Computed values

r2SCAN ΔSCF on r2SCAN+rVV10 geometries run on dimerized Si(100) (2×1) with a monolayer of Br, one on each dimer atom (remark: its lab check passed, but had no case like this) finished: vacuum-referenced Si 2p3/2 XPS binding energy of the interior component at a depth of roughly 6 Å (calibrated to a single measured peak) = 104.68 eV
r2SCAN ΔSCF on r2SCAN+rVV10 geometries run on amorphous SiO₂ surface with OH at an areal density of 4.1 nm⁻², Si atom (in C4H11O3Si; bonded to 3 O, and to O of the surface) of the adsorbed product of the step O-Si(OEt)3* + H2O → O-Si(OH)(OEt)2* + EtOH (earlier: Si(OEt)4 binds at O-H and loses OEt as EtOH), θ = 0.69 nm⁻² (remark: its lab check passed, but had no case like this; one small patch, and a learned potential made the glass; the surface is metastable, as it has a lower form; the product may have lower forms) finished: BE(Si 2p3/2) relative to E_vac of the surface prior to adsorption (single-line experimental calibration) = 108.16 eV, Si 2p3/2 relative binding energy (substrate line set to zero) = -0.70 eV, Si 2p3/2 initial-state shift vs. the substrate line = -0.93 eV, relaxation contribution to the Si 2p3/2 chemical shift with respect to the substrate peak = 0.23 eV